First-principles data

Calculations on the etch step (*O)3SiCl + Cl2(g) → (*O)2SiCl2 + *OCl (Cl2 breaking the Si-O back bond) on (101)-oriented SiO2 in the alpha-cristobalite phase with 4.9 surface Cl atoms per nm² (1.63 nm² slab model) with RPBE//r2SCAN+rVV10 (remark: r2SCAN+rVV10 missed its lab check on barriers; a lower path may exist) yield an activation barrier (from the adsorbed state) of 3.18 eV, a transition-state energy (relative to the separated reactants) of 3.43 eV, a reverse barrier of 0.31 eV and an overall barrier (largest rise from any state to a later one) of 3.43 eV.